Formula	Symmetry	Theory	Remark	Result
Zn2Si2AsP3	C2, monoclinic	DFT-r2SCAN	signs depend on the cell's orientation	piezo coefficient d34 0.5 pC/N; piezo coefficient d36 0.1 pC/N
FeLaTeO6	P-31c, trigonal	r2SCAN+U	-	hull distance 0.0 meV atom⁻¹; density ρ 5.67 g cm⁻³; energy of formation including the spin-orbit interaction -2.189 eV atom⁻¹